{"compound": "B2 YIn", "space_group": "Pm-3m", "system": "neutral Y-on-In antisite, 32-atom cell", "method": "LDA", "electronic DOS in a window of about ±0.4 eV centered on the Fermi energy [states/eV per atom]": 0.800}
{"compound": "LaCuO3", "space_group": "Ama2", "system": "(0 1 0) facet, film thickness 19.0 Å", "method": "r2SCAN", "computed minimum direct band gap [eV]": 1.099}
{"compound": "ordered PbS0.6Te0.4", "space_group": "R-3m", "method": "LDA", "remark": "doubtful: it includes the strain energy of another functional's geometry", "enthalpy of formation [eV per atom]": -0.46}
{"compound": "CrIr3", "space_group": "Pm-3m", "system": "Au substituting for Ir, 1 in 24", "method": "r2SCAN", "electronic DOS in a window of about ±0.4 eV centered on the Fermi energy [states/eV per atom]": 0.710, "spin polarization P close to the Fermi level [%]": 34.12, "highest spin magnetic moment among all atomic sites [Bohr magnetons]": 2.562}
{"compound": "tribarium tungstate (Ba3WO6)", "space_group": "R-3", "method": "PBEsol", "average electron effective mass [m_e]": 1.01}
{"compound": "Cr4AlTe8", "space_group": "F-43m", "method": "PBEsol+DMFT", "largest lasting magnetic moment of any d shell in the paramagnetic regime [Bohr magnetons]": 3.369, "instantaneous d-shell moment (maximum over sites) [Bohr magnetons]": 3.583}
{"compound": "Ba4Se2IBr", "space_group": "P2/m", "system": "sulfur-on-selenium substitution (site 2 of 2), 1 out of 8", "method": "BEEF-vdW", "remark": "doubtful: it includes the strain energy of another functional's geometry", "substitutional energy [eV]": -0.25}
{"compound": "Au5Ag7", "space_group": "Pmm2", "system": "neutral silver vacancy (site 2 of 5), 36-atom cell, Ag-rich growth conditions", "method": "PBEsol", "formation enthalpy [eV]": 1.07}
{"compound": "YRhTe", "space_group": "F-43m", "method": "AM05", "volume per atom [Å^3/atom]": 22.2}
{"compound": "FrSrF3", "space_group": "Pm-3m", "system": "neutral interstitial krypton atom, 35-atom supercell, referenced to the pure elements", "method": "SOGGA", "remark": "doubtful: it includes the strain energy of another functional's geometry", "formation enthalpy [eV]": 1.62}
{"compound": "Y3Te2Se", "space_group": "I4/mmm", "system": "(1 1 0) facet, film thickness 8.9 Å", "method": "GAM", "electron work function [eV]": 2.77}
{"compound": "Cs2MnSnTe4", "space_group": "Fddd", "system": "(0 0 1) facet, film thickness 19.0 Å", "method": "PBEsol", "mean nearest-neighbour distance [angstrom]": 3.013, "height difference between the highest and lowest nuclei in the film [angstrom]": 15.85, "shortest nearest-neighbor distance [angstrom]": 2.717}
{"compound": "NaAgTeI6", "space_group": "R3", "method": "LDA", "average electron effective mass [m_e]": 1.43}
{"compound": "SrPd2P4", "space_group": "I4/mmm", "method": "PBEsol", "electronic DOS in a window of about ±0.4 eV centered on the Fermi energy [states/eV per atom]": 0.230, "shear modulus (VRH average) [GPa]": 35.68, "isotropic Young's modulus in the Voigt–Reuss–Hill (VRH) scheme [GPa]": 96.20, "second-order elastic constant C11 [GPa]": 189.5, "second-order elastic constant C12 [GPa]": 51.80, "second-order elastic constant C13 [GPa]": 77.88}
{"compound": "Ni13Al3", "space_group": "Amm2", "system": "zinc-on-aluminum substitution (next to 2 Al and 10 Ni), 1 out of 6", "method": "r2SCAN", "electronic DOS in a window of about ±0.4 eV centered on the Fermi energy [states/eV per atom]": 1.031, "spin polarization P close to the Fermi level [%]": -55.92, "M_tot per cell [Bohr magnetons]": 12.29, "highest spin magnetic moment among all atomic sites [Bohr magnetons]": 0.592}
{"compound": "MgAg2I4", "space_group": "I-42m", "method": "HSE06", "density ρ [g/cm³]": 4.516, "mean nearest-neighbour distance [angstrom]": 2.778, "a-axis length [angstrom]": 6.619, "c-axis lattice parameter [angstrom]": 12.55, "mean nearest-neighbour (NN) distance of silver for a coordination number of 4 [angstrom]": 2.865}
{"compound": "La5SiTe4", "space_group": "I4/m", "system": "(1 1 0) facet, film thickness 14.2 Å", "method": "r2SCAN", "surface energy γ [J/m²]": 0.60}
{"compound": "Rb4AuICl2", "space_group": "P2/m", "system": "bromine-on-chlorine substitution (site 2 of 2), 1 out of 8", "method": "r2SCAN+D3(BJ)-ATM", "computed max. energy gap near E_F [eV]": 3.545, "computed energy gap between occupied and unoccupied states [eV]": 3.545}
{"compound": "Pb4SnTe5", "space_group": "Immm", "method": "HSE06", "computed minimum direct band gap [eV]": 0.897, "experiment": "Pb0.8Sn0.2Te (alloy, Fm-3m): band gap = 0.21 eV (300 K, p-type, near-surface region, from extrapolation of capacitance curve, electrolyte capacitance-voltage)"}
{"compound": "MnFe5Co6", "space_group": "Immm", "system": "neutral interstitial boron atom, 24-atom supercell, referenced to the pure elements", "method": "MACE-MPA-0 (machine-learned potential)", "formation enthalpy [eV]": 1.63}
{"compound": "GaAlAsSb", "space_group": "R3m", "system": "neutral interstitial antimony, 32-site supercell", "method": "r2SCAN", "maximum host-atom displacement Δr_max [angstrom]": 1.845}
{"compound": "Cu8P", "space_group": "I4/mmm", "system": "(100) surface, 11.3 Å film", "method": "vdW-DF2", "electronic DOS in a window of about ±0.2 eV centered on the Fermi energy [states/eV per atom]": 0.309}
{"compound": "Mn2AsSb", "space_group": "P-6m2", "system": "(11-20) surface, 5.6 Å film", "method": "HISS", "remark": "doubtful: it includes the strain energy of another functional's geometry", "surface energy γ [J/m²]": 0.91}
{"compound": "Sr2Ni2SnGe3", "space_group": "Cm", "method": "r2SCAN", "volume per atom [Å^3/atom]": 20.9}